r2SCAN+rVV10 gives a single Cr adatom on F-terminated Si(111) (one F per surface Si atom) (remark: an idealized termination) a distance to the nearest F atom (at its lowest site) of 2.03 Å, a height above the clean surface's outermost atom (at its lowest site) of 0.26 Å and a magnitude of its Hirshfeld spin moment (at its lowest site) of 4.47 μB.